Calculated properties

At the r2SCAN level, Ni4Sb3Te2 (space group P63/mmc) (element: Ni) shows a mean screening shift of the Ni 2p3/2 core level of -0.12 eV.